{"compound": "amorphous HfO2 surface with F at an areal density of 6.7 atoms/nm²", "system": "F atom (bonded to Hf of the surface) of reacted F2 (split into 2 × F (on Hf)), surface concentration Γ = 0.84 nm⁻²", "method": "r2SCAN ΔSCF on r2SCAN+rVV10 geometries", "remark": "not checked against measurements; one small patch, and a learned potential made the glass; the surface is metastable, as it has a lower form; other products may be lower", "F 1s core-electron binding energy shift (ΔCEBE) relative to F bound to F in an isolated F2 molecule [eV]": -7.61, "initial-state part of the F 1s XPS chemical shift relative to fluorine bonded to one neighboring fluorine in F2 vapor [eV]": -4.74, "ΔBE_final-state(F 1s) relative to F bonded to F in F2(g) [eV]": -2.87}
{"compound": "gallium nitride (GaN)", "system": "nearest-neighbor N_i–Fe_Ga pair, most stable configuration of each charge state", "method": "DD-r2SCAN", "remark": "not checked against measurements", "(0/−1) CTL above the VBM [eV]": 2.87, "d(ET − EV)/dp, 0/-1 level [meV/GPa]": -2, "pressure derivative of the (0/-1) level depth below the conduction-band minimum [meV/GPa]": 40}
{"compound": "Ir(CH2CHCH2)(CH2CCH2) adsorbed on Si-terminated IrSi(011) (axes b < a < c) precovered with 15.3 Si per nm²", "system": "1.57 nm² cell", "method": "RPBE//rev-vdW-DF2", "remark": "the same calculation in rev-vdW-DF2 missed its lab check on clean surfaces; the surface itself rearranges; the layer is metastable; it binds differently on the clean surface", "adsorption energy difference from the bare surface (positive if weaker) [eV]": -0.64}
{"compound": "dicobalt hexacarbonyl tert-butylacetylene adsorbed on fluorinated rutile TiO2(110), with 5.2 terminal F and 5.2 bridging F per nm²", "system": "molecular adsorption, coverage 0.65 nm⁻²", "method": "r2SCAN+rVV10", "remark": "not checked against measurements; the gap nearly closes, so it's sensitive to the cell and method; depends on the slab's thickness; the surface is metastable, as it has a lower form", "adsorption energy E_ads (negative = exothermic) [eV]": -1.00}
{"compound": "2×1-reconstructed silicon (001) surface passivated with chlorine", "system": "reaction P(SiH3)3(g) + Cl* → P(SiH3)2* + SiH3Cl(g) (exchange with a surface group; the two bonds swap partners) at a surface Si atom, periodic cell with a 2.36 nm² cross section", "method": "HSE06-D3(BJ)//r2SCAN+rVV10 with a ωB97M-V cluster correction", "remark": "not checked against measurements; includes a rearrangement after desorption", "overall barrier height including desorption, max(Ej − Ei) over all states i and later states j [eV]": 1.34}
{"compound": "monoclinic ZrO2", "system": "Zn_Zr, charge -1, spin 1/2, about C1 symmetry, nucleus: O with 3 Zr at 2.15 to 2.24 Å and 1 Zn at 2.34 Å, 2.61 Å from the atom with the most spin", "method": "HSE", "remark": "this charge is never the stable one", "smallest-magnitude principal value of the ¹⁷O hyperfine tensor [MHz]": -0.72, "oxygen-17 hyperfine interaction tensor eigenvalue with the middle absolute value [MHz]": -1.13, "¹⁷O principal hyperfine coupling constant (largest in magnitude) [MHz]": -22.0, "A_iso^core(¹⁷O) [MHz]": 5.81}
{"compound": "zircon-type HfSiO4", "system": "Ti_Hf, charge +1, spin 1/2, about C1 symmetry, nucleus: Si with 4 O at 1.61 to 1.67 Å, 1.67 Å from the atom with the most spin", "method": "r2SCAN on HSE06 geometries", "remark": "the isotropic part lacks core polarization", "A_iso(²⁹Si) [MHz]": 23.3, "²⁹Si anisotropic hyperfine parameter b (with A∥ = a + 2b) [MHz]": -0.59}
{"compound": "sapphire (Al2O3)", "system": "Na_Al, net spin moment: 1 μB for charge -1, 0 μB for charge -2", "method": "DD-r2SCAN", "remark": "such values missed their lab check", "structural relaxation energy of the q = -1 state from the atomic positions of the q = -2 state [eV]": 1.50, "electron–phonon coupling strength (Huang–Rhys factor) in charge state -1, from the geometry of charge state -2": 21, "effective vibrational energy ħΩ of the charge -1 state along the -1/-2 configuration coordinate [meV]": 66, "structural relaxation energy of the q = -2 state from the atomic positions of the q = -1 state [eV]": 1.68, "electron–phonon coupling strength (Huang–Rhys factor) in charge state -2, from the geometry of charge state -1": 22, "effective vibrational energy ħΩ of the charge -2 state along the -1/-2 configuration coordinate [meV]": 70}
{"compound": "vacancy-compensated La-doped HfO2 (monoclinic, P21/c) with 12.5% La on cation sites and 3.12% vacancies on O sites", "system": "coherent with the (001) plane of the polar phase at +2% biaxial strain, in its own most stable orientation, one SQS supercell (Hf28La4O62)", "method": "DFT-LDA", "remark": "not checked against measurements; the polar phase is strongly distorted", "ΔE relative to the polar Pca2_1 film [meV per formula unit]": -30.1}
{"compound": "gallium phosphide (GaP)", "system": "Au_Ga, charge state -1, total spin 1/2, point group approx. Cs", "method": "DD-PBE0 on HSE06 geometries", "N↑ − N↓ summed over all Au atoms [electrons]": 0.21, "N↑ − N↓ summed over all Ga atoms [electrons]": 0.11, "N↑ − N↓ summed over all P atoms [electrons]": 0.68}
{"compound": "diffusion of the pair of substitutional Cu and a vacancy on Si sites along the coincidence interface of tetragonal MoSi2(110) with Ti-terminated TiN(111)", "system": "4:9 lattice match, 0.1° rotation, strains of 0.9% and 0.6% in TiN", "method": "RPBE", "remark": "the same calculation in r2SCAN missed its lab check; an idealized interface", "segregation energy relative to the same defect in bulk MoSi2 (negative = favourable) [eV]": -1.06}
{"compound": "NH2/NH-terminated β-Si3N4(10-10) (4.5 NH2/nm², 4.5 NH/nm²)", "system": "etch step (*N)2SiF2 + HCl(g) → (*N)SiClF2 + *NH (HCl breaking the Si-N back bond; once the site has reacted with 1 HF), periodic slab with a lateral area of 1.32 nm²", "method": "transition-state theory on HSE06-D3(BJ)//r2SCAN+rVV10", "remark": "r2SCAN+rVV10 missed its lab check on barriers; a higher saddle may lie on the way; a proton is already shared or passed in the adsorbed state; the saddle covers only a later part of the step", "log10 of the rate constant in s⁻¹ for reaction from the adsorbed state at 25 °C": -28.8, "log10 of the rate constant in s⁻¹ for reaction from the adsorbed state at 250 °C": -11.2, "log10 of the rate constant in s⁻¹ for reaction from the adsorbed state at 600 °C": -1.8}